CaPb₂O₅ [P1̄] by MGGAC (remark: doubtful) => hole conductivity effective mass (directional harmonic mean) 1.962 mₑ
NaCrHfTe₄ [Cm] by LAK => maximum site-projected spin moment 3.278 μ_B